DFT results

Compound  Symmetry  Case  Theory  Remark  Result
In2AlNP2  No. 156  neutral N-on-P antisite defect (next to 1 Al and 3 In), 24-atom cell, from the pure elements  r2SCAN+D3(BJ)  doubtful: it includes the strain energy of another functional's geometry  E_f -0.10 eV
SnO (tin monoxide)  No. 31  nanosheet, 1 layer  optB88-vdW  -  cleavage energy E_cl 0.30 J/m²